Calculated properties

Crystal & Space group & Theory & Result \\
\hline
monoclinic SnCrRbS4 & Pm, #6 & DFT-HSE06 & calculated lowest direct bandgap 2.38 eV \\
HgCdBr4 & I-4 & HSE06+D3 & calculated lowest direct bandgap 3.07 eV; crystal density 5.48 g cm⁻³; decomposition energy (negative if stable) 49 meV atom⁻¹ \\
trigonal Na2HfCl6 (sodium hexachlorohafnate) & P-31m, #162 & DFT-HSE06 & calculated lowest direct bandgap 5.55 eV \\
Cs5AgCl4 & P4/mmm & DFT-HSE06 & calculated lowest direct bandgap 1.88 eV \\